Computed values

* TaCrAlC in P6₃mc, (10-10) slab, 12.9 Å film: DFT-HSE06 (remark: doubtful: it includes the strain energy of another functional's geometry) surface energy 1.3 J/m2
* Sr₃Ti₂RuO₉ in Cmmm, niobium atom occupying a titanium lattice site, 1 in 4: MS1 (remark: doubtful) spin polarisation near the Fermi level -56.01 %
* NiAgS4 in P2/c, neutral Ni-on-Ag antisite, 24-atom cell: DFT-PBEsol density of states within about 0.4 eV of the Fermi level 0.509 states/eV per atom
* TaRu₅ in C2/c, neutral ruthenium antisite on the tantalum site, 36-atom cell: WC density of states within about 0.4 eV of the Fermi level 1.015 states/eV per atom
* SrNiAl₂ in R-3m, (11-20) slab, 10.4 Å film: DFT-r2SCAN (remark: doubtful) density of states within about 0.2 eV of the Fermi level 0.657 states/eV per atom
* AlBN₂ in P3m1: PET-OMat-S (machine-learned potential) volume 8 Å³/atom
* Zr₅Ru₄Cu in P4/mmm, (110) slab, 9.1 Å film: PET-OMAD-S (machine-learned potential) surface energy 1.9 J/m2
* Mg₈Ag₂In in Imm2, (010) slab, 21.3 Å film: DFT (LDA) work function 3.3 eV
* InAl₃P₂As₂ in P3m1, neutral aluminum antisite on the indium site, 72-atom cell: AK13 calculated widest gap near the Fermi level 2.663 eV, calculated gap between filled and empty levels 2.663 eV
* RuIr₈ in I4/mmm: DFT-r2SCAN volume 14 Å³/atom
* HgAsP, (11-20) film, about 9 Å thick (on the ordered crystal's own axes): SG4 calculated smallest direct gap 0.312 eV
* Zr₄C₂O in C2/m: r2SCAN+rVV10 formation energy -1.5 eV/atom
* Mg₃Sn₂ZnO₆ in Pm, selenium atom occupying an oxygen lattice site (next to 1 Mg and 3 Sn), 1 in 24: rVV10 calculated widest gap near the Fermi level 1.214 eV, calculated gap between filled and empty levels 1.214 eV
* CaGeTe₂ in R-3m, arsenic atom occupying a tellurium lattice site, 1 in 14: DFT-HSE06 calculated widest gap near the Fermi level 1.984 eV, calculated gap between filled and empty levels 0.000 eV
* Cu₂VS₄ in P-42m: r2SCAN+D3(BJ) volume 20 Å³/atom
* TiW₇ in P-4m2, zirconium atom occupying a titanium lattice site, 1 in 4: HSE12s density of states within about 0.4 eV of the Fermi level 0.534 states/eV per atom